Calculated properties

According to r²SCAN, Zr₅Sb₃O (space group P6₃/mcm, no. 193) has a resistivity times mean free path along worst axis of 50.6 ×10⁻¹⁶ Ω m².

At the r²SCAN level, LuTi₂Ga₄ (space group I4/mmm, no. 139) shows a resistivity times mean free path along worst axis of 21.9 ×10⁻¹⁶ Ω m².

According to r²SCAN+rVV10, Ag7SbTe6 (space group R3) has a resistivity times mean free path along worst axis of 47.3 ×10⁻¹⁶ Ω m².

According to r²SCAN, CuAgAl (space group I4mm) has a resistivity times mean free path along worst axis of 16.6 ×10⁻¹⁶ Ω m².

At the r²SCAN level, Sc₂Fe₃Ga (space group R-3m, no. 166) shows a resistivity times mean free path along worst axis of 25.4 ×10⁻¹⁶ Ω m².

According to r²SCAN, Mg2Ag7ZnSb2 (space group Cmmm) has a resistivity times mean free path along worst axis of 19.4 ×10⁻¹⁶ Ω m².

According to r²SCAN, Ba₄CaInAl₅ (space group P-6m2, no. 187) has a resistivity times mean free path along worst axis of 31.6 ×10⁻¹⁶ Ω m².

At the r²SCAN level, ScCoB (space group Pnma, no. 62) shows a resistivity times mean free path along worst axis of 133 ×10⁻¹⁶ Ω m².